{"compound": "zinc-blende BP", "space_group": "F-43m", "system": "C on B's site, neutral, 1 unpaired electron", "method": "r2SCAN + T-matrix and Boltzmann transport", "remark": "this method missed its lab check; leaves out scattering by the defect's spin or reorientation; sensitive to a small gap between the defect's levels", "lattice thermal conductivity at 300 K (1e17 defects/cm³) [W/(m K)]": 473, "lattice thermal conductivity at 300 K (1e18 defects/cm³) [W/(m K)]": 472, "lattice thermal conductivity at 300 K (1e19 defects/cm³) [W/(m K)]": 465, "lattice thermal conductivity at 300 K (1e20 defects/cm³) [W/(m K)]": 406, "lattice thermal conductivity at 300 K (1e21 defects/cm³) [W/(m K)]": 225}
{"compound": "MgO", "space_group": "Fm3̄m, cubic", "system": "B_Mg defect, q = 0, 1 unpaired e⁻, off-site B, n_def = 1 × 10²⁰ cm⁻³", "method": "PBEsol (partly with r2SCAN force constants) + T-matrix and Boltzmann transport", "remark": "the same calculation in r2SCAN missed its lab check; leaves out scattering by the defect's spin or reorientation", "lattice thermal conductivity at 300 K (free paths limited by boundaries to 20 nm) [W/(m K)]": 15.7, "lattice thermal conductivity at 300 K (free paths limited by boundaries to 100 nm) [W/(m K)]": 23.8, "lattice thermal conductivity at 300 K (free paths limited by boundaries to 1000 nm) [W/(m K)]": 31.8}
{"compound": "4H-SiC", "system": "S_C defect, 4H phase, 1×10^20 cm^-3 neutral defects on hexagonal C sites, average over crystal directions", "method": "HSE06 (partly with r2SCAN force constants) + T-matrix and Boltzmann transport", "remark": "the same calculation in r2SCAN missed its lab check; from a small supercell, whose images affect the defect strongly", "lattice thermal conductivity at 300 K (free paths limited by boundaries to 20 nm) [W/(m K)]": 24.9, "lattice thermal conductivity at 300 K (free paths limited by boundaries to 100 nm) [W/(m K)]": 54.7, "lattice thermal conductivity at 300 K (free paths limited by boundaries to 1000 nm) [W/(m K)]": 117}
{"compound": "ZnInGaO4", "space_group": "R3m", "system": "Se on O's site, ordered model, (1 Ga + 3 Zn)-coordinated O site, neutral, 1e20 defects/cm³", "method": "HSE06 (partly with r2SCAN force constants) + T-matrix and Boltzmann transport", "remark": "the same calculation in r2SCAN missed its lab check; the real, disordered material conducts heat much less well", "lattice thermal conductivity at 300 K (perpendicular to c) [W/(m K)]": 21.0, "lattice thermal conductivity at 300 K (along c) [W/(m K)]": 16.4}
{"compound": "β-Ga2O3", "space_group": "C2/m", "system": "Co on Ga's site, octahedral Ga site, neutral, averaged over directions", "method": "PBEsol (partly with r2SCAN force constants) + T-matrix and Boltzmann transport", "remark": "the same calculation in r2SCAN missed its lab check", "lattice thermal conductivity at 300 K (1e17 defects/cm³) [W/(m K)]": 17.0, "lattice thermal conductivity at 300 K (1e18 defects/cm³) [W/(m K)]": 17.0, "lattice thermal conductivity at 300 K (1e19 defects/cm³) [W/(m K)]": 16.9, "lattice thermal conductivity at 300 K (1e20 defects/cm³) [W/(m K)]": 16.2, "lattice thermal conductivity at 300 K (1e21 defects/cm³) [W/(m K)]": 12.8}
{"compound": "C", "space_group": "Fd-3m", "system": "Sc on C's site, charge +1, no free-carrier scattering, 1e20 defects/cm³", "method": "r2SCAN + T-matrix and Boltzmann transport", "remark": "this method missed its lab check on dopants that give free carriers; rough, as its electronic state depends on the k-points", "lattice thermal conductivity at 300 K (with only the defect's mass change) [W/(m K)]": 754, "lattice thermal conductivity at 300 K (with only the defect's force-constant change) [W/(m K)]": 570}
{"compound": "c-BN", "system": "Cl_N defect, defect charge +1, spin moment 1 μB, 1×10²⁰ defects per cm³, phonon-electron scattering not included", "method": "HSE06 (partly with r2SCAN force constants) + T-matrix and Boltzmann transport", "remark": "the same calculation in r2SCAN missed its lab check on dopants that give free carriers; leaves out scattering by the defect's spin or reorientation", "lattice thermal conductivity at 300 K (with only the defect's mass change) [W/(m K)]": 539}
{"compound": "wurtzite GaN", "space_group": "P63mc", "system": "Na on Ga's site, charge -2, no free-carrier scattering, 1e20 defects/cm³", "method": "HSE06 (partly with r2SCAN force constants) + T-matrix and Boltzmann transport", "remark": "the same calculation in r2SCAN missed its lab check on dopants that give free carriers; the defect's scattering is probably a little low", "lattice thermal conductivity at 300 K (perpendicular to c) [W/(m K)]": 138, "lattice thermal conductivity at 300 K (along c) [W/(m K)]": 130}
{"compound": "monoclinic HfO2", "space_group": "P21/c", "system": "Ca on Hf's site, charge -2, no free-carrier scattering, 1e20 defects/cm³, axes a < b < c", "method": "HSE06 (partly with r2SCAN force constants) + T-matrix and Boltzmann transport", "remark": "the same calculation in r2SCAN missed its lab check on dopants that give free carriers; the defect's scattering is probably a little low; the host's anharmonic force constants fit less well than usual", "lattice thermal conductivity at 300 K (along a) [W/(m K)]": 11.9, "lattice thermal conductivity at 300 K (along b) [W/(m K)]": 12.7, "lattice thermal conductivity at 300 K (perpendicular to a and b) [W/(m K)]": 10.1}
{"compound": "β-Si₃N₄", "space_group": "P6₃/m, hexagonal", "system": "Ta_Si defect, defects of charge +1 at 1×10²⁰ cm⁻³, no scattering by free electrons or holes, mean over crystal directions", "method": "PBEsol (partly with r2SCAN force constants) + T-matrix and Boltzmann transport", "remark": "the same calculation in r2SCAN missed its lab check on dopants that give free carriers; the defect's scattering is probably a little low; this method makes the pure crystal's conductivity far too high", "lattice thermal conductivity at 300 K (with only the defect's force-constant change) [W/(m K)]": 94.9}
{"compound": "diamond cubic Si", "system": "Tl_Si defect, charge state -1, free-carrier scattering neglected, defect concentration 1 × 10²⁰ cm⁻³", "method": "r2SCAN + T-matrix and Boltzmann transport", "remark": "this method missed its lab check on dopants that give free carriers", "lattice thermal conductivity at 300 K (with only the defect's mass change) [W/(m K)]": 57.8, "lattice thermal conductivity at 300 K (with only the defect's force-constant change) [W/(m K)]": 121}
{"compound": "α-Al₂O₃", "space_group": "R3̄c, rhombohedral", "system": "Ba_Al defect, -1 charge state, Ba relaxed off-center, excluding scattering by free carriers, orientationally averaged", "method": "r2SCAN + T-matrix and Boltzmann transport", "remark": "this method missed its lab check on dopants that give free carriers; the defect's scattering is probably a little low", "lattice thermal conductivity at 300 K (1e17 defects/cm³) [W/(m K)]": 39.5, "lattice thermal conductivity at 300 K (1e18 defects/cm³) [W/(m K)]": 39.2, "lattice thermal conductivity at 300 K (1e19 defects/cm³) [W/(m K)]": 36.6, "lattice thermal conductivity at 300 K (1e20 defects/cm³) [W/(m K)]": 25.8, "lattice thermal conductivity at 300 K (1e21 defects/cm³) [W/(m K)]": 11.2}
{"compound": "bixbyite In₂O₃", "space_group": "Ia3̄, cubic", "system": "Na_In defect, In position of site symmetry C2, charge state 0, defect density 1E20/cm³", "method": "HSE06 (partly with r2SCAN force constants) + T-matrix and Boltzmann transport", "remark": "the same calculation in r2SCAN missed its lab check", "lattice thermal conductivity at 300 K (with only the defect's mass change) [W/(m K)]": 12.3, "lattice thermal conductivity at 300 K (with only the defect's force-constant change) [W/(m K)]": 10.4}
{"compound": "B3 AlAs", "system": "O_As defect, defect charge -1, O in a relaxed off-site position, scattering by free carriers excluded, 1e20 defects per cm³", "method": "HSE06 (partly with r2SCAN force constants) + T-matrix and Boltzmann transport", "remark": "the same calculation in r2SCAN missed its lab check on dopants that give free carriers; the defect's scattering is probably a little low", "lattice thermal conductivity at 300 K (free paths limited by boundaries to 20 nm) [W/(m K)]": 6.25, "lattice thermal conductivity at 300 K (free paths limited by boundaries to 100 nm) [W/(m K)]": 11.8, "lattice thermal conductivity at 300 K (free paths limited by boundaries to 1000 nm) [W/(m K)]": 19.7}
{"compound": "cubic GaAs", "system": "Sn_Ga defect, charge state +1, free-carrier scattering neglected, defect concentration 1 × 10²⁰ cm⁻³", "method": "HSE06 (partly with r2SCAN force constants) + T-matrix and Boltzmann transport", "remark": "the same calculation in r2SCAN missed its lab check on dopants that give free carriers", "lattice thermal conductivity at 300 K (with only the defect's mass change) [W/(m K)]": 38.3}
{"compound": "w-AlN", "system": "Sb_Al defect, defect charge q = 0, n_def = 1 × 10^20 cm^-3, orientation-averaged", "method": "r2SCAN + T-matrix and Boltzmann transport", "remark": "this method missed its lab check", "lattice thermal conductivity at 300 K (free paths limited by boundaries to 20 nm) [W/(m K)]": 27.0, "lattice thermal conductivity at 300 K (free paths limited by boundaries to 100 nm) [W/(m K)]": 51.8, "lattice thermal conductivity at 300 K (free paths limited by boundaries to 1000 nm) [W/(m K)]": 72.7}